{"compound": "wurtzite ZnO(10-10) bearing 11.9 F per nm² after fluorination", "system": "surface O atom (bonded to 2 Zn, and to B of the adsorbate; 1.8 Å below the adsorbate-free surface's top heavy atom) beside reacted B2H6 (rearranged), coverage 0.75 per nm²", "method": "r2SCAN+rVV10", "remark": "the surface is metastable, as it has a lower form; other products may be lower", "minimum bond distance r_min(O–Zn) [Å]": 1.86, "longest O–Zn bond length [Å]": 1.93, "length of the O-B bond to the adsorbed species [Å]": 1.42}